First-principles data

1. trigonal Ti4Ga2CN (space group P-3m1): r2SCAN electric field gradient (EFG) Vzz at gallium nuclei -15.3 ×10²¹ V/m², (Vxx − Vyy)/Vzz at the Ga site 0.00, magnitude of e²qQ/h at the Ga site 63.3 MHz, highest NQR transition frequency for Ga 31.7 MHz, electric field gradient (EFG) Vzz at carbon nuclei 0.27 ×10²¹ V/m², (Vxx − Vyy)/Vzz at the C site 0.00
2. orthorhombic Zr2Ga3 (space group Fdd2): r2SCAN electric field gradient (EFG) Vzz at zirconium nuclei -1.85 ×10²¹ V/m², (Vxx − Vyy)/Vzz at the Zr site 0.87, magnitude of e²qQ/h at the Zr site 7.85 MHz, highest NQR transition frequency for Zr 2.12 MHz
3. Ba2Ca6Rh (space group Fm-3m): r2SCAN electric field gradient (EFG) Vzz at barium nuclei 0.00 ×10²¹ V/m², electric field gradient (EFG) Vzz at calcium nuclei -2.00 ×10²¹ V/m², (Vxx − Vyy)/Vzz at the Ca site 0.00, magnitude of e²qQ/h at the Ca site 1.97 MHz, highest NQR transition frequency for Ca 0.423 MHz, electric field gradient (EFG) Vzz at rhodium nuclei 0.00 ×10²¹ V/m²
4. cubic Lu2CdSe4 (space group Fd-3m): r2SCAN+rVV10 electric field gradient (EFG) Vzz at lutetium nuclei 0.57 ×10²¹ V/m², (Vxx − Vyy)/Vzz at the Lu site 0.00, magnitude of e²qQ/h at the Lu site 48.5 MHz, highest NQR transition frequency for Lu 10.4 MHz, electric field gradient (EFG) Vzz at cadmium nuclei 0.00 ×10²¹ V/m², electric field gradient (EFG) Vzz at selenium nuclei 11.9 ×10²¹ V/m²